Calculated properties

[GGA-PBEsol] YScGaN3 [P3m1], -1.2% biaxial strain in the (0001) plane: strain perpendicular to the (0001) plane = 0.638 %
[GGA-PBEsol] Mg3SbBi [P3m1], +1.6% biaxial strain in the (0001) plane: strain perpendicular to the (0001) plane = -1.029 %